Calculated properties

the first intermediate in the aqueous cleavage of the Si-Ge bond of Si(GeH3)(OH)2-GeH3 (a cluster model of SiGe) by HF2⁻, 2 further explicit waters, etchant at 1 mol/L, associative path; at this point: adduct by ωB97M-V/SMD//B3LYP-D4 → Si-Ge Wiberg bond order (bond to the leaving group) 0.89, intrinsic atomic orbital charge on the central Si 1.22 e, intrinsic atomic orbital charge on the leaving Ge 0.14 e, Si-F Wiberg bond order (new bond) 0.41
w-aluminum nitride, vanadium at the Al position, charge +1, spin 1/2, about Cs symmetry, nucleus: V with 4 N at 1.87 to 1.91 Å, part of the defect and with the most spin by DFT-HSE06 (remark: not checked against measurements; sensitive to the k-mesh) → quadrupole coupling eQVzz/h of ⁵¹V -8.52 MHz, field-gradient asymmetry η 0.25